We ran GGA-PBEsol on wurtzite-stannite SnHgAg$_{2}$Se$_{4}$ and found that its formation energy from the elements is -0.2 eV per atom.
We ran vdW-DF-cx on Ru$_{2}$LaGeSi in I4mm (remark: doubtful: it includes the strain energy of another functional's geometry) and found that its formation energy from the elements is -0.7 eV per atom.
When Mo$_{2}$PbSrO$_{8}$ in I-4 ([001] axis strained uniaxially by -1.6%) is calculated with GGA-PBEsol, the cell volume per atom is 14 A^3/atom.
When AuCl3 in P21/c is calculated with r2SCAN+D3(BJ), the median optical transition energy is 4.519 eV.